Computed values

rVV10 predicts that Ta2SnTe6 [C2/m, no. 12] has a density of states within about 0.2 eV of the Fermi level of 0.485 states/eV per atom. DD-r²SCANH gives CHN5O3 [Cc, no. 9] (-1.6% uniaxial deformation along [001]) a calculated band gap of 7.0 eV. TM predicts that MgCuZn2O4 [I-42m, no. 121] (at the lattice parameters of MgCdZn2O4) has a density of states within about 0.2 eV of the Fermi level of 0.584 states/eV per atom, a spin polarisation near the Fermi level of -99.06 % and a largest spin moment on one atom of 0.591 μB. DFT (r2SCAN) gives CuIn3 [Pm-3m, no. 221] a formation energy of 0.2 eV per atom. EAM (force field) gives MoMg6 [Fm-3m, no. 225] a lowest optical phonon at the zone centre (negative if imaginary) of 45.70 cm⁻¹. LDA+SOC predicts that MnCuCoAl [F-43m, no. 216] has a density of states within about 0.2 eV of the Fermi level of 0.769 states/eV per atom, a largest spin moment on one atom of 2.984 μB and a largest orbital moment on one atom, in size of 0.040 μB. hybrid DFT (HSE06) gives Sc4Pd3In [R-3m, no. 166] (remark: without LO-TO splitting) a highest zone-center phonon of 238 cm⁻¹. PBEsol+D3(BJ) gives rubidium calcium hydride (RbCaH3) [Pm-3m, no. 221] (under biaxial strain of +2.4% in the (001) plane) an energy relative to the unstrained cell of 4.017 meV/atom and a mean in-plane stress, positive in tension of 1.478 GPa. DFT (r2SCAN) gives ordered Sn0.4Ge0.6Se [R-3m, no. 166] a volume of 24 Å³ per atom. DFT (PBEsol) gives Mn3Co3Ni2 [Immm, no. 71] a volume of 11 Å³ per atom. DFT (r2SCAN) gives Ti3IrCo2 [P-3m1, no. 164] (uniaxially strained by +3% along [1-100], zero transverse strain) a magnetic moment of 0.4 μB per atom. PET-OMAD-S (machine-learned potential) gives Ga5N3Sb2 [R3m, no. 160] a formation energy of -0.2 eV per atom.